Calculated properties

crystal, symmetry, system, method, surface energy σ [J/m^2]
MoNi2, P6/mmm, "(11-20) surface, 10.1 Å film", GGA-PBEsol, 3.01